Computed values

With MACE-MPA-0 (machine-learned potential), we obtain for a neutral P vacancy (site 7 of 8) in InGaP2 (R3m) (48-atom cell, from the pure elements) an energy of formation of 2.45 eV.
With PBEsol, we obtain for the (10-10) surface of CaO (P63/mmc) (10.3 Å film) an E_vac − E_VBM of 3.99 eV.
With rVV10, we obtain for a 2D sheet of Te₂As₂S (R3̄m) (layer count 2) an orientationally averaged effective hole mass (harmonic average) of 0.300 mₑ.
With r2SCAN, we obtain for a neutral Ga vacancy (V_Ga) (next to 1 As and 3 P) in Ga₂In₆P₃As₅ (P1) (32 atoms per supercell, pure elements as reference) an energy of formation of 4.25 eV.